Within HSE06-D3(BJ)//r2SCAN+rVV10, the etch step (*Si)3CH + F(g) → (*Si)3C• + HF(g) (F• taking H) on 4H-SiC(000-1) surface terminated by one H on every topmost C atom (simulation cell with a 0.98 nm² cross-section parallel to the surface) (remark: this method missed its lab check on barriers; no saddle was found; on the hexagonally stacked one of this polytype's two terraces; semilocal DFT tends to lower or remove radicals' barriers; the barrier from the intact adsorbed state is unknown) is found to have an Ea,overall (largest rise from any state to a later one, incl. desorption) of 0.41 eV.
Within RPBE//r2SCAN+rVV10, the etch step (*Ge)(*GeH)2Ge• + Br2(g) → (*Ge)(*GeH)2GeBr + Br(g) (the dangling bond taking Br from Br2) on Ge(110), with one H on each top Ge atom (1.36 nm² cell) (remark: r2SCAN+rVV10 missed its lab check on barriers; no saddle was found; semilocal DFT tends to lower or remove radicals' barriers; the barrier from the intact adsorbed state is unknown) is found to have an effective activation energy Ea,eff (largest rise from any state to any subsequent state, desorption included) of 0.46 eV.
Within r2SCAN+rVV10, the etch step *PH2 + *PH → *P + PH3(g) (PH3 forming from PH2 and a neighbouring PH; once the site has reacted with 3 HCl) on clean GaP(110) (computational cell spanning 1.25 nm² in the surface plane) (remark: not checked against measurements; a better way to the gas may need less; the initial surface may have a lower form) is found to have an effective activation energy Ea,eff (largest rise from any state to any subsequent state, desorption included) of 2.28 eV.
S diffusion into the Al-terminated Al3Ti(110) surface (θ = 1.4 S atoms nm⁻², penetration from the preferred surface site to the preferred site 2.15–5 Å deep) was studied in rev-vdW-DF2 (remark: not checked against measurements; the saddle leads to a state with a displaced host atom), where its overall activation barrier Ea (not ZPE-corrected) equals 4.64 eV, its zero-point energy (ZPE) contribution to the activation barrier equals -0.01 eV and its attempt frequency ν0 (T = 300 °C) equals 3.3e+12 s⁻¹.
Within ωB97M-V//r2SCAN+rVV10, the etch step *PH2 + *PH → *P + PH3(g) (PH3 forming from PH2 and a neighbouring PH; once the site has reacted with 3 HF) on bare InP(110) (1.47 nm² cell) (remark: not checked against measurements; a better way to the gas may need less; a higher saddle may lie on the way; the initial surface may have a lower form; the reference surface relaxed to a lower form; the saddle covers only a later part of the step) is found to have an Ea,overall (largest rise from any state to a later one, incl. desorption) of 2.12 eV.
Within HSE06-D3(BJ)//r2SCAN+rVV10, the ligand transfer F* + AlH(CH3)2 → H* + AlF(CH3)2, which hands H to a top Ga atom (originally bonded to 3 F and 2 O) on fluorinated β-Ga2O3(010) with 11.6×10¹⁴ F/cm² (simulation cell with a 1.37 nm² cross-section parallel to the surface) (remark: r2SCAN+rVV10 missed its lab check on barriers; a lower path may exist; a more strongly bound state lies off this path; the surface is metastable, as it has a lower form) is found to have an Ea,overall (largest rise from any state to a later one, incl. desorption) of 1.46 eV.
Within r2SCAN+rVV10 on rescaled rev-vdW-DF2 geometries, near-surface outward diffusion of atomic H in the Sc-terminated ScSi(010) slab (axes c < a < b, the most weakly bound atom of an adsorbed layer of 10.3 H atoms/nm² (6 per cell), with the others left on the surface, from its most stable site up to 2.15 Å deep to that on the surface) (remark: not checked against measurements) is found to have an overall activation barrier Ea (not ZPE-corrected) of 0.44 eV.
N out-diffusion at the ferromagnetic Ni(111) surface (N_sub → N_ads at 2.1 atoms nm⁻², minimum-energy sites, subsurface site taken within the first 2.15 Å) was studied in RPBE on rescaled rev-vdW-DF2 geometries (remark: the same calculation in rev-vdW-DF2 missed its lab check), where its overall activation barrier Ea (not ZPE-corrected) equals 0.49 eV.
Within RPBE on rescaled rev-vdW-DF2 geometries, Si penetration into Rh(111) (θ = 1.8 Si atoms nm⁻², penetration from the preferred surface site to the preferred site 2.15–4.3 Å deep) (remark: not checked against measurements; the saddle leads to a state with a displaced host atom) is found to have an overall activation barrier Ea (not ZPE-corrected) of 2.57 eV.
H out-diffusion at the Mo(110) surface (least strongly bound atom of the H adlayer (10.7 nm⁻², 6 per cell), from its lowest-energy site within 2.15 Å below the surface to its lowest-energy adsorption site, other adatoms remaining on the surface) was studied in BEEF-vdW on rescaled rev-vdW-DF2 geometries (remark: not checked against measurements; the saddle leads to a state with another adatom moved), where its overall activation barrier Ea (not ZPE-corrected) equals 0.02 eV.
Within rev-vdW-DF2//r2SCAN+rVV10, the reaction O-GeI3* + H → O-GeI2* + HI (ligand's removal by a hydrogen atom; following O-H* + GeI4 → O-GeI3* + HI; the grafted Ge is bonded to one O of the surface) on α-cristobalite SiO2(101) slab with 4.9 single Si–OH groups per square nanometer of surface (calculated in a cell of 1.63 square nanometers) (remark: not checked against measurements; no saddle was found) is found to have an overall ΔE‡ including the desorption step (greatest rise from any state to any that follows it) of 0.35 eV.
Within RPBE on rescaled rev-vdW-DF2 geometries, migration of atomic hydrogen into the Al-terminated (001) face of θ-phase CuAl2 (1.4 × 10¹⁴ H atoms/cm², migration from the most favorable site no deeper than 2.15 Å to the most favorable one 2.15–5 Å deep) (remark: not checked against measurements) is found to have an overall activation barrier Ea (not ZPE-corrected) of 0.25 eV.